First-principles data

1. amorphous In-Ga-Zn-O (In:Ga:Zn = 1:1:2), In atom (bonded to 6 O; 3.76 Å from the defect) at interstitial H (charge +1; as a hydroxyl; nearest metals Ga at 2.4 Å, Zn at 2.5 Å, Zn at 2.6 Å, Zn at 2.8 Å and Ga at 2.9 Å): r2SCAN meta-GGA (remark: such values missed their lab check, which had only other elements; a learned potential made the glass) quadrupole coupling constant C_Q of ¹¹⁵In 163 MHz, electric field gradient asymmetry parameter 0.78